| formula | case | functional | remark | result |
|---|---|---|---|---|
| bare Cu(111) | reaction Hf(NMe2)4 → Hf(NMe2)3* + NMe2* (Hf(NMe2)4 = tetrakis(dimethylamido)hafnium) at a full inhibitor layer of isopropanol (bound by iPrOH → C3H7O* + ½ H2; 3.4 per nm²), less one molecule per cell,, 1.48 nm² cell | optB88-vdW//r2SCAN+rVV10 | not checked against measurements; the inhibitors move aside, over an unknown barrier | reaction energy (from the separated reactants to the adsorbed products) 0.29 eV |
| a-HfO2 with an OH site density of 6.7 sites/nm² | reaction [C7H7N]H* + Hf(NMe2)4 → [C7H7N]Hf(NMe2)3* + HNMe2 (Hf(NMe2)4 = tetrakis(dimethylamido)hafnium) at a full inhibitor layer of p-toluidine (bound by toluidine + OH* → C7H8N* + H2O; 4.2 per nm²), less one molecule per cell,, 1.19 nm² supercell | HSE06-D3(BJ)//r2SCAN+rVV10 | not checked against measurements; one patch of a glass that a learned potential made; other bonds change too | reaction energy (from the separated reactants to the adsorbed products) 0.91 eV; reaction energy (from the separated reactants to the separated products) -0.02 eV |
| a-Al2O3 with an OH site density of 7.2 sites/nm² | reaction C7H5O2* + H* → PhCOOH at a full inhibitor layer of benzoic acid (bound by PhCOOH + OH* → C7H5O2* + H2O; 4.5 per nm²), 1.11 nm² supercell | ωB97M-V//r2SCAN+rVV10 | r2SCAN+rVV10 missed its lab check on layers' densities and losses; one patch of a glass that a learned potential made; the slab has a lower form | reaction energy (to the adsorbed products) 1.00 eV; reaction energy (to the separated products) 1.69 eV; desorption energy of the gaseous product 0.69 eV |
| model Ru native oxide: disordered RuO2 overlayer on Ru(0001), 3.8 OH per nm² | reaction Ru(EtCp)2 → C14H17Ru* + H* (by C-H scission; Ru(EtCp)2 = bis(ethylcyclopentadienyl)ruthenium), 1.57 nm² supercell | optB88-vdW//r2SCAN+rVV10 | not checked against measurements; its electronic state is in doubt; one patch of a glass that a learned potential made | reaction energy (from the separated reactants to the adsorbed products) -1.94 eV |
| clean TiC(100) surface | reaction RuO4 → RuO3* + O*, 1.21 nm² supercell | RPBE//r2SCAN+rVV10 | not checked against measurements | reaction energy (from the separated reactants to the adsorbed products) -2.86 eV |
| clean Mo(110) surface | reaction 2 SiC4H11O3* → Si2C4H13O6* + C4H9* at a full inhibitor layer of butyltrihydroxysilane (bound by Si(nBu)(OH)3 → SiC4H11O3* + ½ H2; 5.2 per nm²), 1.54 nm² supercell | r2SCAN+rVV10 | this method missed its lab check on layers' densities and losses; the products may lie far above their lowest places | reaction energy (to the adsorbed products) 1.93 eV |
| clean TiN(100) surface | reaction RuO4 → RuO3* + O* at a full inhibitor layer of 1-hexyne (bound by BuCCH → C6H9* + ½ H2; 5.6 per nm²), 1.78 nm² supercell | optB88-vdW//r2SCAN+rVV10 | not checked against measurements; a surface atom is drawn up, over an unknown barrier; other bonds change too; the inhibitors move aside, over an unknown barrier | reaction energy (from the separated reactants to the adsorbed products) -5.50 eV |
| Si3N4 (amorphous, 4.3 F and 4.3 NH per nm² of surface) | reaction Ru(dmbd)(CO)3 → Ru(dmbd)(CO)2* + CO (Ru(dmbd)(CO)3 = tricarbonyl(2,3-dimethylbutadiene)ruthenium), 1.16 nm² supercell | rev-vdW-DF2//r2SCAN+rVV10 | not checked against measurements; its edge-sharing tetrahedra may be unusually reactive; one patch of a glass that a learned potential made; the slab has a lower form | reaction energy (from the separated reactants to the separated products) 0.83 eV |
| (0001)-oriented 4H-SiC whose topmost Si atoms each carry one OH | reaction O-H* + Ru(dmbd)(CO)3 → O-Ru(CO)3(dmbd·H)* (Ru(dmbd)(CO)3 = tricarbonyl(2,3-dimethylbutadiene)ruthenium), 0.98 nm² supercell | HSE06-D3(BJ)//r2SCAN+rVV10 | not checked against measurements; on the hexagonally stacked one of this polytype's two terraces | reaction energy (from the separated reactants to the adsorbed products) 0.81 eV |
| (0001)-oriented wurtzite ZnO with a hydroxyl-terminated surface carrying 5.6 bridged OH groups/nm² | reaction HfCl4 → HfCl3* + Cl* at a full inhibitor layer of butanethiol (bound by BuSH + OH* → C4H9S* + H2O; 5.5 per nm²), less one molecule per cell,, 1.44 nm² supercell | HSE06-D3(BJ)//r2SCAN+rVV10 | not checked against measurements; in the adsorbed product the ligand only bridges to the surface; other bonds change too; the polar slab has an unscreened field | reaction energy (from the separated reactants to the adsorbed products) -1.62 eV |
| methylated amorphous SiO2 (a model of SiOCH), with 2.8 Si-CH3 and 1.4 OH per nm² | reaction O-[C3H9Si]* + Ni(dmap)2 → O-Ni(dmap)* + [C3H9Si]dmap (Ni(dmap)2 = bis(1-dimethylamino-2-propoxo)nickel) at a full inhibitor layer of (dimethylamino)trimethylsilane (bound by SiMe3(NMe2) + H* → SiC3H9* + C2H7N; 0.7 per nm²), 1.45 nm² cell | rev-vdW-DF2//r2SCAN+rVV10 | not checked against measurements; one patch of a glass that a learned potential made; the slab may have a lower form | reaction energy (from the separated reactants to the adsorbed products) 0.29 eV |
| clean W(110) surface | reaction [C8H17S]* + MoCl5 → Cl* + [C8H17S]MoCl4 at a full inhibitor layer of 1-octanethiol (bound by OctSH → C8H17S* + ½ H2; 6.1 per nm²), 1.48 nm² supercell | rev-vdW-DF2//r2SCAN+rVV10 | not checked against measurements; other bonds change too | reaction energy (from the separated reactants to the adsorbed products) 1.01 eV |
| wurtzite CoO(0001) with 5.7 bridging OH per nm² (a model of cobalt's native oxide) | reaction Ru(tmm)(CO)3 → C7H5O3Ru* + H* (by C-H scission, and then H2O leaves to the gas; Ru(tmm)(CO)3 = tricarbonyl(trimethylenemethane)ruthenium) at a full inhibitor layer of butylphosphonic acid (bound by BuPO3H2 → PC4H10O3* + H*; 2.8 per nm²), less one molecule per cell,, 1.40 nm² cell | r2SCAN+rVV10 | not checked against measurements | reaction energy (from the separated reactants to the adsorbed products) -0.07 eV; reaction energy (from the separated reactants to the separated products) 0.70 eV |
| bare CoSi2(111), ending in a Si-Co-Si trilayer | reaction [C6H5N]H* + Hf(NMe2)4 → [C6H5N]Hf(NMe2)3* + HNMe2 (Hf(NMe2)4 = tetrakis(dimethylamido)hafnium) at a full inhibitor layer of aniline (bound by aniline → C6H6N* + H*; 3.6 per nm²), less one molecule per cell,, 1.10 nm² cell | optB88-vdW//r2SCAN+rVV10 | not checked against measurements | reaction energy (from the separated reactants to the separated products) -0.09 eV |
| bare cubic TaN(100), distorted | reaction butanal → C4H7O* + H* (by C-H scission, on the surface's metal atoms), 1.54 nm² cell | RPBE//r2SCAN+rVV10 | not checked against measurements; a structure isn't fully relaxed; its electronic state is in doubt; the ideal slab's distortion is peculiar to this cell | reaction energy (from the separated reactants to the adsorbed products) -0.96 eV |
| clean Rh(111) surface | reaction MoOCl4 → MoOCl3* + Cl*, 0.99 nm² supercell | rev-vdW-DF2//r2SCAN+rVV10 | not checked against measurements; its electronic state is in doubt; r2SCAN+rVV10's magnetism here may be an artefact | reaction energy (from the separated reactants to the adsorbed products) -3.79 eV |
| amorphous TiO2 carrying chemisorbed O-Ru(EtCp)* (from Ru(EtCp)(NC4H4) + O-H*, pyrrole eliminated), 4.1 OH per nm² | reaction Ru(EtCp)* + H2 → RuH(EtCp)* + H* (with that H on an atom that held the fragment), 1.46 nm² supercell | optB88-vdW//r2SCAN+rVV10 | not checked against measurements; one patch of a glass that a learned potential made; the path runs on past a lower product | reaction energy (from the separated reactants to the adsorbed products) 0.91 eV |
| bare Ru(0001) | reaction Ru(EtCp)2 → C14H17Ru* + H* (by C-H scission; Ru(EtCp)2 = bis(ethylcyclopentadienyl)ruthenium) at a full inhibitor layer of benzenethiol (bound by PhSH → C6H5S* + ½ H2; 1.9 per nm²), less one molecule per cell,, 1.57 nm² cell | optB88-vdW//r2SCAN+rVV10 | not checked against measurements; the inhibitors move aside, over an unknown barrier | reaction energy (from the separated reactants to the adsorbed products) -1.81 eV |
| pristine NiSi(010) in the Pnma setting, where b is the smallest lattice parameter | reaction Ru(EtCp)2 → C14H17Ru* + H* (by C-H scission; Ru(EtCp)2 = bis(ethylcyclopentadienyl)ruthenium), 1.13 nm² supercell | RPBE//r2SCAN+rVV10 | not checked against measurements; the slab has a lower form | reaction energy (from the separated reactants to the adsorbed products) 0.98 eV |
| Ge(100)-(2×1):H with one H per dimer atom | reaction Si2H6 → SiH3* + SiH3*, 1.28 nm² supercell | HSE06-D3(BJ)//r2SCAN+rVV10 | not checked against measurements | reaction energy (from the separated reactants to the adsorbed products, with the surface annealed) 0.81 eV |
| bare Co(0001) | reaction HfCp2Cl2 → Hf(C5H5)2Cl* + Cl* (HfCp2Cl2 = dichlorobis(cyclopentadienyl)hafnium), 0.84 nm² cell | optB88-vdW//r2SCAN+rVV10 | not checked against measurements | reaction energy (from the separated reactants to the adsorbed products, with the surface annealed) -1.80 eV |
| hydrogen-terminated silicon (110) surface with one H atom on each topmost Si | reaction Si-H* + Hf(MeCp)2Me(OMe) → Si-Hf(MeCp)2(OMe)* + CH4 (Hf(MeCp)2Me(OMe) = methoxo(methyl)bis(methylcyclopentadienyl)hafnium), 1.25 nm² supercell | r2SCAN+rVV10 | not checked against measurements | reaction energy (from the separated reactants to the adsorbed products) -0.55 eV; reaction energy (from the separated reactants to the separated products) -0.38 eV; reaction energy (from the separated reactants to the separated products, with the surface annealed) -0.63 eV; desorption energy of the gaseous product 0.17 eV |
| amorphous MoO3 with 4.1 OH per nm² (a model of molybdenum's native oxide) | reaction Ru(tmm)(CO)3 → Ru(tmm)(CO)2* + CO (Ru(tmm)(CO)3 = tricarbonyl(trimethylenemethane)ruthenium), 1.46 nm² cell | optB88-vdW//r2SCAN+rVV10 | not checked against measurements; one patch of a glass that a learned potential made | reaction energy (from the separated reactants to the adsorbed products) -0.10 eV; reaction energy (from the separated reactants to the separated products) 0.12 eV |
| GaN(0001) with 75% of the surface Ga atoms bearing OH and 25% bearing H2O | reaction MoCl5 → MoCl5* (in which the surface's O-H bond parts), 1.05 nm² supercell | r2SCAN+rVV10 | not checked against measurements; the polar slab has an unscreened field; the slab has a lower form | reaction energy (from the separated reactants to the adsorbed products) -1.44 eV |